Simulation summary

Zr6CO (space group R32, no. 155), neutral V(Zr) (next to 2 O), 32-atom cell, from the pure elements / optB88-vdW (remark: doubtful: it includes the strain energy of another functional's geometry) / energy of formation 2.72 eV
AgCuSnTe3 (space group P21/m, no. 11), neutral Te(Sn), 24-atom cell, from the pure elements / GGA-PBEsol / energy of formation 0.52 eV
In2S5 (space group Cc), neutral S interstitial, 28-atom cell, In-rich / AM05 (remark: doubtful: it includes the strain energy of another functional's geometry) / energy of formation 1.76 eV
HfZn8 (space group I4/mmm), neutral H interstitial, 27-atom cell, Hf-rich / SevenNet-l3i5 (machine-learned potential) / energy of formation 0.30 eV
Sr2CaSbBr3 (space group P4/mmm), neutral Ca vacancy, 28-atom cell, from the pure elements / GGA-PBEsol / energy of formation 4.11 eV
TlYbS2 (space group R-3m, no. 166), neutral H(i), 28-atom cell, from the pure elements / PET-OMat-S (machine-learned potential) (remark: doubtful: it relaxed to a cell whose proportions differ from the given one's by over 8%) / energy of formation 1.49 eV
spinel MgSc2Se4, neutral Mg(i), 28-atom cell, from the pure elements / GGA-PBEsol / energy of formation 0.31 eV
Ru2RhAl3 (space group P4/mmm, no. 123), neutral V(Ru), 24-atom cell, from the pure elements / r²SCAN+SOC / energy of formation 1.50 eV
ordered In0.625Al0.375P0.375As0.625 (space group Pm, no. 6), neutral V(P) (next to 1 Al and 3 In), 32-atom cell, from the pure elements / r²SCAN+D3(BJ)-ATM (remark: doubtful: it includes the strain energy of another functional's geometry) / energy of formation 2.85 eV
TiNiSi-type YPdAl, neutral N(i), 24-atom cell, from the pure elements / optB88-vdW (remark: doubtful: it includes the strain energy of another functional's geometry) / energy of formation -1.34 eV
SrAl2Te4 (space group I422, no. 97), neutral V(Al), 28-atom cell, from the pure elements / vdW-DF-C09 (remark: doubtful: it includes the strain energy of another functional's geometry) / energy of formation 3.13 eV
TaNb3P4 (space group P1), neutral Nb vacancy (site 3 of 4), 32-atom cell, from the pure elements / N12 (remark: doubtful: it includes the strain energy of another functional's geometry) / energy of formation 5.75 eV